Simulation summary

Compound, Space group, Case, lab value, Functional, Calculated band gap [eV]
α-niobium subcarbide, "Pnma, #62", -0.8% uniaxial strain along [010], "unstrained NbC0.5 (alloy, orthorhombic): band gap 0 eV (a metal, no gap)", vdW-DF-cx, 0.00